Calculated properties

crystal, symmetry, case, theory, remark, "per-atom excess energy E_exc vs. bulk (0 K, extra atoms vs. Al metal) [eV/atom]", excess energy per unit nominal surface area at 0 K with metallic aluminum as the reference for surplus atoms [J m-2]
ruthenium aluminide, "Pm-3m, cubic", "freestanding 1.81-nm-thick (111)-oriented thin film, 21-layer slab, Al-terminated on both sides", RPBE on rescaled r²SCAN geometries, not checked against measurements, 0.159, 1.69